* gaseous cyclo[CH2CH2CH2CH2CH2], 10 Pa in 100 Pa of N2: unimolecular rate theory on ωB97M(2)//PBE0-D3(BJ) (remark: the same calculation in ωB97M-V missed its lab check on main-group rates; faster routes may be missing) log10 of an upper bound on the summed rates of all one-step unimolecular decomposition channels in s⁻¹ at 100 °C -38.8, log10 of an upper bound on the summed rates of all one-step unimolecular decomposition channels in s⁻¹ at 200 °C -26.8, log10 of an upper bound on the summed rates of all one-step unimolecular decomposition channels in s⁻¹ at 300 °C -18.9, log10 of an upper bound on the summed rates of all one-step unimolecular decomposition channels in s⁻¹ at 400 °C -13.4, temperature at which the upper bound on the total single-step unimolecular decomposition rate constant reaches 0.01 s⁻¹ 770 °C
* fluorine-doped silicate glass (SiOF) with 7 at% F (Si$_{36}$F$_{8}$O$_{68}$ supercell), one N2 molecule, at one cell's bottleneck, in a ring of 11 Si and 11 O atoms, centred 2.09 Å from the nearest atom of the undisturbed glass, closest contact N to O 2.66 Å, at the transition state: r2SCAN+rVV10 (remark: the glass is a bond-switching model) sum of the net Bader charges of the molecule's atoms -0.01 e, molecular bond length 1.112 angstrom, Δr$_{max}$ of the host atoms 0.72 angstrom, glass strain energy 0.36 eV
* the gas-phase reaction IrF3 → IrF2 + F: ωB97M-V//PBE0-D3(BJ) (remark: not checked against measurements) bond dissociation enthalpy, ΔH_298 293.1 kJ mol⁻¹, Δ$_{r}$G (298 K, 1 bar) 260 kJ mol⁻¹, Δ$_{r}$G (500 K, 1 bar) 238 kJ mol⁻¹, Δ$_{r}$G (700 K, 1 bar) 214 kJ mol⁻¹
* amorphous Si$_{28}$B$_{24}$N$_{54}$C$_{8}$H$_{10}$ cell representing SiBCN with 8 at.% H, one Ne atom, at one cell's bottleneck, in a ring of 4 Si, 3 B and 7 N atoms, centred 1.85 Å from the nearest atom of the undisturbed glass, closest contact Ne to N 2.25 Å: PBE0-D3(BJ) on r2SCAN+rVV10 geometries (remark: not checked against measurements; the glass is a bond-switching model) percolation barrier for permeation through the glass, measured from the free gas 1.77 eV, percolation barrier for diffusion through the glass, measured from the deepest site 1.84 eV